Simulation summary

Al0.25Ga0.75N/GaN(0001) with the Al0.25Ga0.75N coherently strained to the substrate, Ga atom (bonded to 1 H at 1.83 Å and 4 N at 1.97 to 2.03 Å; bonded to the added H; 3.5 Å into the GaN from the interface at the Ga face (0001) of GaN) at interstitial H (charge -1; 2.9 Å into the GaN from the interface at the Ga face (0001) of GaN) in a stack by DFT-HSE06 (remark: one small model of the interface; the alloy is an ordered stand-in) -> intrinsic-atomic-orbital (IAO) charge of Ga (ground state) 0.83 e
a-Al2O3 on a-In3GaZn2O8, Ga atom (bonded to 3 O at 1.89 to 1.92 Å and 1 In at 2.71 Å; 1.8 Å from the defect's centre; 1.2 Å into the amorphous In3GaZn2O8 from the interface) at an O vacancy (charge 0; 1.1 Å into the amorphous In3GaZn2O8 from the interface) in a stack by DFT-HSE06 (remark: one small model of the interface; includes a wider rearrangement of the stack; atoms move off their sites) -> intrinsic-atomic-orbital (IAO) charge of Ga (ground state) 0.81 e